First-principles data

- MgBeGe2P4 (space group I-4), -3.6% biaxial strain in the (001) plane, other dimensions held: DFT (PBEsol) (remark: doubtful) mean electronic relative permittivity 10.61, long-wavelength refractive index (mean over directions) 3.258
- Pt2TiZrSi2 (space group P-4m2), -1.6% isotropic strain within the (100) plane: DFT (PBEsol) (remark: doubtful) mean electronic relative permittivity 17.22, long-wavelength refractive index (mean over directions) 4.150
- MgZrIrTl (space group F-43m): DFT (PBEsol) (remark: doubtful) mean electronic relative permittivity 22.61, long-wavelength refractive index (mean over directions) 4.755
- CsO (space group Cmce), +2.25% strain along [010], no Poisson relaxation: GAM (remark: doubtful) mean electronic relative permittivity 3.215, long-wavelength refractive index (mean over directions) 1.793
- cubic spinel In2CdO4, -2% isotropic strain within the (110) plane: DFT (PBEsol) (remark: doubtful) mean electronic relative permittivity 5.002, long-wavelength refractive index (mean over directions) 2.236
- AuRb4I2Cl (space group P2/m): r²SCAN+D4 mean electronic relative permittivity 2.804, long-wavelength refractive index (mean over directions) 1.675
- ScAl3N4 (space group R3m): AM05 mean electronic relative permittivity 5.391, long-wavelength refractive index (mean over directions) 2.322, birefringence (extraordinary less ordinary index) -0.055
- InBi2TeSe3Cl (space group Cm): r2SCAN meta-GGA mean electronic relative permittivity 10.19, long-wavelength refractive index (mean over directions) 3.192